Computed values

Calculations on Li6CuB4O10 [P-1, no. 2] with hybrid DFT (HSE06) yield a calculated E_gap of 4.30 eV.
Calculations on Ti8GeSi7 [P-1] with DFT (r2SCAN) yield a bulk modulus of 152 GPa.
With DFT (r2SCAN), we obtain for TlMo6S8 [R-3, no. 148] an average net Bader charge per Tl atom of 0.71 e, an average net Bader charge per Mo atom of 1.05 e and an average net Bader charge per S atom of -0.88 e.
With DFT (r2SCAN), we obtain for Y3NiIn3Ge2 [P-62m, no. 189] a bulk modulus of 81 GPa.
With DFT (r2SCAN), we obtain for Mg4PdAgAu2 [R-3m, no. 166] an absorptive part ε_2 of the interband dielectric function averaged from 800 to 2500 nm of 26.
Calculations on SrMnRhGe2 [I-4m2, no. 119] with hybrid DFT (HSE06) yield a calculated E_gap of 0.00 eV.
Calculations on RbAgRhCl6 [P312, no. 149] with r2SCAN+rVV10 yield a magnetization of 0.045 T and a spin polarisation at the Fermi level of -100 %.
Calculations on SnSe3 [P21/m] with r2SCAN+rVV10 yield a N(E_F) of 0.14 per eV per atom.
Calculations on Th3PuN6 [P-1, no. 2] with DFT (r2SCAN) yield a calculated smallest direct gap of 0.85 eV and a calculated E_g (with SOC) of 0.71 eV.
Calculations on Sc2MoAl3 [R-3m, no. 166] with DFT (r2SCAN) yield a color coordinate L* of 76, a colour parameter a* of 2, a CIELAB b* of -2 and a metric chroma C*_ab of 2.
With DFT (r2SCAN), we obtain for TiMn6Si6 [P6/mmm, no. 191] a mean Bader atomic volume of titanium of 10.3 Å3, a mean Bader atomic volume of manganese of 10.8 Å3 and a mean Bader atomic volume of silicon of 14.8 Å3.
Calculations on LiAmSiO4 [P21/c] with DFT (r2SCAN) yield a minimum silicon–oxygen bond distance d_min of 1.63 angstrom, a minimum lithium–oxygen bond distance d_min of 1.94 angstrom and a minimum americium–oxygen bond distance d_min of 2.36 angstrom.
With DFT (r2SCAN), we obtain for Cr7Mn [R-3m, no. 166] an average volume per atom of 13.2 Å^3/atom.
Calculations on C14H10O6U [C2/m, no. 12] with r2SCAN+rVV10 yield an enthalpy of formation of -0.61 eV atom⁻¹.
With DFT (r2SCAN), we obtain for TiVW [Imma, no. 74] a spectral extent of optical hyperbolicity of 0.00 eV and an absorptive part ε_2 of the interband dielectric function averaged from 800 to 2500 nm of 46.
Calculations on Y2FePt9 [P4/mmm, no. 123] with DFT (r2SCAN) yield a calculated E_gap of 0.00 eV.